Computed values

compound  system  functional  remark  ¹³⁹La isotropic hyperfine coupling constant [MHz]  anisotropic ¹³⁹La hyperfine coupling constant b (A∥ = a + 2b) [MHz]
A-lanthanum oxide  defect pair of La-site Hf and La-site Hf (HfLa–HfLa), charge +1, spin 1/2, about C1 symmetry, nucleus: La with 7 O at 2.39 to 2.63 Å, 4.01 Å from the atom with the most spin  DD-PBE0 on HSE06 geometries  this charge is never the stable one; the isotropic part lacks core polarization  20.1  0.53